Task: estimate the SevenNet-0+D3(BJ) (machine-learned potential) result for ordered Ge0.5Si0.5C (P-4m2, no. 115) (-1.5% (001) biaxial strain).
Answer: volume 11.0 Å³/atom

Task: estimate the r²SCAN result for K2PtCl4 (P4/mmm).
Answer: calculated band gap 2.08 eV

Task: estimate the Stillinger-Weber (force field) result for Cd4HgSe2Te3 (Imm2).
Answer: lowest optical phonon at the zone centre (negative if imaginary) 39.01 cm⁻¹

Task: estimate the Stillinger-Weber (force field) result for Cd6SSe5 (Cm, no. 8).
Answer: volume 27.2 Å³/atom

Q: What does PBE give for PdTiGe2 (Pmn2_1, no. 31) (shear strain of +3.38% between the [001] and [100] directions)?
A: The density of states within about 0.2 eV of the Fermi level is 0.350 states/eV per atom.

Q: What does r²SCAN give for α-MnS (Fm-3m) (remark: not the ground state)?
A: The magnetic moment is 2.49 μB/atom.

Q: What does PBE+D3(BJ) give for ordered W0.5Mo0.5SSe (P3m1, no. 156) (+2% (0001) biaxial strain)?
A: The energy relative to the unstrained cell is 11.46 meV/atom and the mean in-plane stress, positive in tension is 4.790 GPa.

Q: What does r2SCAN+rVV10 give for ordered Ga0.5Al0.5As (P4/mmm, no. 123)?
A: The volume is 18.4 Å³/atom.